{"formula": "tetragonal Pd₂HfGe₂", "sg": "I4/mmm, #139", "xc": "DFT-PBEsol", "remark": "doubtful: the cell is unstable against strain in DFT", "c11 [GPa]": 68.28, "c12 [GPa]": 246.1, "c13 [GPa]": 145.8, "c33 [GPa]": 236.6, "c44 [GPa]": 27.28}
{"formula": "cubic Ca₂ScRuO₆", "sg": "Fm3̄m, #225", "xc": "HSEsol", "remark": "not the ground state", "c11 [GPa]": 379.9, "c12 [GPa]": 88.02, "c44 [GPa]": -8.95, "maximum spin magnetic moment on a single atom [μB]": 1.794}
{"formula": "trigonal SP₂O₆F₂", "sg": "P3̄, #147", "xc": "SevenNet-l3i5+D3(BJ) (machine-learned potential)", "c11 [GPa]": 59.88, "c12 [GPa]": 62.35, "c13 [GPa]": 14.12, "c33 [GPa]": 35.27, "c44 [GPa]": 4.65}
{"formula": "tetragonal AuBO₂", "sg": "I4̄2d, #122", "xc": "MACE-MPA-0 (machine-learned potential)", "c11 [GPa]": 215.3, "c12 [GPa]": 179.1, "c13 [GPa]": 169.2, "c33 [GPa]": 351.8, "c44 [GPa]": 20.17}
{"formula": "rhombohedral ScWN₃", "sg": "R3c, #161", "xc": "DFT-PBEsol", "remark": "doubtful: the cell is unstable against strain in DFT", "c11 [GPa]": 386.1, "c12 [GPa]": 202.4, "c13 [GPa]": 128.1, "c33 [GPa]": 266.0, "c44 [GPa]": 16.65}
{"formula": "tetragonal Cs₂GeF₄Br₂", "sg": "I4/mmm, #139", "xc": "DFT (LDA)", "c11 [GPa]": 41.12, "c12 [GPa]": 13.72, "c13 [GPa]": 17.66, "c33 [GPa]": 28.93, "c44 [GPa]": -3.66, "maximum zone-centre vibrational frequency of the computational cell [1/cm]": 567.8}
{"formula": "Pt2LiB", "sg": "P-3m1", "xc": "DFT-PBEsol", "remark": "doubtful: the cell is unstable against strain in DFT", "c11 [GPa]": 77.48, "c12 [GPa]": 117.8, "c13 [GPa]": 74.08, "c33 [GPa]": 143.9, "c44 [GPa]": 27.89}
{"formula": "tetragonal MnZnSi", "sg": "I4/mmm, #139", "xc": "PET-OMat-S (machine-learned potential)", "remark": "doubtful: the cell is unstable against strain in DFT", "c11 [GPa]": 169.7, "c12 [GPa]": 136.5, "c13 [GPa]": 58.80, "c33 [GPa]": 149.5, "c44 [GPa]": -98.62}
{"formula": "hexagonal ZnPbSSe", "sg": "P6̄m2, #187", "xc": "DFT (LDA)", "c11 [GPa]": 85.38, "c12 [GPa]": 68.60, "c13 [GPa]": 56.64, "c33 [GPa]": 150.6, "c44 [GPa]": -157.3}
{"formula": "hexagonal Si₃Sb₄", "sg": "P6₃/m, #176", "xc": "DFT-PBEsol", "c11 [GPa]": 48.39, "c12 [GPa]": 23.91, "c13 [GPa]": 32.69, "c33 [GPa]": 67.95, "c44 [GPa]": -7.34}
{"formula": "LuHf2NbO8", "sg": "I-4", "xc": "MACE-MPA-0 (machine-learned potential)", "c11 [GPa]": 357.6, "c12 [GPa]": 112.2, "c13 [GPa]": 87.79, "c33 [GPa]": 311.7, "c44 [GPa]": 27.95}
{"formula": "KCa4Sb3", "sg": "P4/mmm", "xc": "DFT-PBEsol", "c11 [GPa]": 40.64, "c12 [GPa]": 8.73, "c13 [GPa]": 2.98, "c33 [GPa]": 19.33, "c44 [GPa]": -3.92}
{"formula": "Ag2BiGaSe4", "sg": "I-4", "xc": "PBE0", "remark": "doubtful: the cell is unstable against strain in DFT", "c11 [GPa]": 55.47, "c12 [GPa]": 41.11, "c13 [GPa]": 42.21, "c33 [GPa]": 59.38, "c44 [GPa]": -5.12}
{"formula": "rhombohedral SiZrCN", "sg": "R3m, #160", "xc": "DFT-PBEsol", "remark": "doubtful: the cell is unstable against strain in DFT", "c11 [GPa]": 351.0, "c12 [GPa]": 252.1, "c13 [GPa]": 106.2, "c33 [GPa]": 503.6, "c44 [GPa]": 3.57}
{"formula": "tetragonal NbAu₂", "sg": "I4/mmm, #139", "xc": "PET-OMAD-S (machine-learned potential)", "remark": "doubtful: the cell is unstable against strain in DFT", "c11 [GPa]": 182.8, "c12 [GPa]": 229.1, "c13 [GPa]": 155.4, "c33 [GPa]": 291.7, "c44 [GPa]": 96.61}
{"formula": "rhombohedral NaICl₂", "sg": "R3̄m, #166", "xc": "DFT-PBEsol", "remark": "doubtful: the cell is unstable against strain in DFT", "c11 [GPa]": 11.39, "c12 [GPa]": 24.76, "c13 [GPa]": 4.77, "c33 [GPa]": 19.07, "c44 [GPa]": 7.40}
{"formula": "YPdGa6", "sg": "P4/mmm", "xc": "SevenNet-l3i5 (machine-learned potential)", "c11 [GPa]": 89.09, "c12 [GPa]": 68.98, "c13 [GPa]": 77.05, "c33 [GPa]": 84.15, "c44 [GPa]": 0.16}
{"formula": "tetragonal CaSiAs₂", "sg": "I4̄2d, #122", "xc": "PET-OMat-S (machine-learned potential)", "remark": "doubtful: the cell is unstable against strain in DFT", "c11 [GPa]": 112.6, "c12 [GPa]": 44.84, "c13 [GPa]": 34.34, "c33 [GPa]": 37.69, "c44 [GPa]": 15.93}
{"formula": "tetragonal WCo₂GeSi₂", "sg": "P4mm, #99", "xc": "PET-OMat-S (machine-learned potential)", "remark": "doubtful: the cell is unstable against strain in DFT", "c11 [GPa]": 172.9, "c12 [GPa]": 231.1, "c13 [GPa]": 152.6, "c33 [GPa]": 180.4, "c44 [GPa]": 37.08}
{"formula": "hexagonal Ti₅Ta", "sg": "P6̄2m, #189", "xc": "DFT-r2SCAN", "remark": "doubtful: the cell is unstable against strain in DFT", "c11 [GPa]": 112.4, "c12 [GPa]": 186.4, "c13 [GPa]": 86.15, "c33 [GPa]": 220.3, "c44 [GPa]": 31.53}
{"formula": "tetragonal CdMgPt₂Al", "sg": "I4̄m2, #119", "xc": "SevenNet-0 (machine-learned potential)", "c11 [GPa]": 86.87, "c12 [GPa]": 104.7, "c13 [GPa]": 118.9, "c33 [GPa]": 242.0, "c44 [GPa]": -31.76}
{"formula": "hexagonal LiAuSi₂", "sg": "P6̄m2, #187", "xc": "DFT (LDA)", "remark": "doubtful: the cell is unstable against strain in DFT", "c11 [GPa]": 1.04, "c12 [GPa]": 14.33, "c13 [GPa]": 4.75, "c33 [GPa]": 345.7, "c44 [GPa]": -10.58}
{"formula": "tetragonal Au₂AgPd₂Sn", "sg": "P4̄m2, #115", "xc": "PET-OMat-S (machine-learned potential)", "remark": "doubtful: the cell is unstable against strain in DFT", "c11 [GPa]": 90.79, "c12 [GPa]": 108.0, "c13 [GPa]": 80.82, "c33 [GPa]": 129.1, "c44 [GPa]": 30.11}
{"formula": "tetragonal KLi₂F₃", "sg": "I4/mmm, #139", "xc": "PET-MAD-S 1.6 (machine-learned potential)", "remark": "doubtful: the cell is unstable against strain in DFT", "c11 [GPa]": 66.93, "c12 [GPa]": 98.13, "c13 [GPa]": 12.11, "c33 [GPa]": 95.52, "c44 [GPa]": 19.57}